r²SCAN gives the (110) surface of NiWO4 (P2/c) (7.1 Å film) (remark: not the ground state) a magnetization M of 0.3 μB per atom. HSE gives a Ru atom occupying a Si lattice site in zinc-blende Si0.5Ge0.5 (1/16 substitution) (remark: doubtful: it includes the strain energy of another functional's geometry) a substitution energy E_sub of 1.3 eV. r²SCAN predicts that a (11-20) slab of hexagonal InAgTi (P6_3/mmc, no. 194) (7.0 Å thick) has a N(E) within ~0.2 eV of EF of 0.994 states/eV per atom. GGA-PBEsol predicts that a Bi atom occupying a Ti lattice site in hexagonal TiB2 (1/8 substitution) has a substitution energy E_sub of 10.1 eV.